Computed values

With r2SCAN+rVV10, we obtain for a surface Ir atom (bonded to 9 Ir, and to C of the adsorbate; 0.1 Å above the adsorbate-free surface's top heavy atom) beside intact adsorbed (1,3-cyclohexadiene)(methylcyclopentadienyl)iridium on bare Ir(111) (coverage 0.98 per nm²) (remark: partly dissociated, with a bond stretched by over 18%) a minimum Ir–Ir bond length of 2.67 angstrom, a longest Ir–Ir bond of 2.85 angstrom and an Ir–C(ads) bond length of 2.10 angstrom.